* ZrHf2Se6 in P-31m, no. 162: DFT-LDA (remark: without LO-TO splitting) highest optical phonon frequency at Γ 235 1/cm
* Fe6CoPt in P4/mmm, +1% biaxial strain in the (001) plane: DFT (PBEsol) DOS near EF (about ±0.2 eV) 0.627 states/eV per atom, electron spin polarization in an energy window around EF -39.82 %, maximum local spin moment 2.700 Bohr magnetons, strain energy per atom 1.293 meV atom⁻¹, average in-plane normal stress (+ tensile, − compressive) 1.895 GPa